DFT results

Compound  Case  Method  Remark  Result
clean Rh(111) single-crystal surface  ordered monolayer of the thiol C6H6S (R-SH → RS* + ½ H2, R = phenyl), packing density 4.02 molecules/nm², 2 per supercell  rev-vdW-DF2  this kind of calculation missed its lab check; such changes were mostly too negative; a ring has leant over, and binds through its carbons  work function shift relative to the uncoated surface -1.89 eV
Si(111), with one OH on each top Si atom  ordered monolayer of the aminosilane C8H21NSi (O-H* + R-SiMe2(NMe2) → O-SiMe2R* + HNMe2, R = butyl), 2.61 molecules per nm², 1 per cell  optB88-vdW on rev-vdW-DF2 geometries  this kind of calculation missed its lab check; such changes were mostly too negative  ΔWF upon coating (vacuum-level offset, band bending not included) -0.18 eV